Simulation summary

When an O substitutional on N in WYN₃ (Pnma, no. 62) is calculated with the study of a defect in HSE06 (with r2SCAN's lattice and size correction), the HSE06 oxygen donor ionization energy is 0.71 eV, the HSE06 acceptor ionisation energy of the defect, measured from the top of the valence band is 3.09 eV and the HSE06 energy separation between the deepest defect level and the nearest band edge is 0.71 eV.